Simulation summary

PET-OMAD-S+D3(BJ) (machine-learned potential) gives Ga$_{4}$In$_{2}$P$_{3}$As$_{3}$ [P1] a volume of 22.4 Å³ per atom.

N12 predicts that CuCo$_{4}$ [R-3m] (remark: doubtful: it includes the strain energy of another functional's geometry) has a ΔE$_{f}$ of 0.06 eV/atom.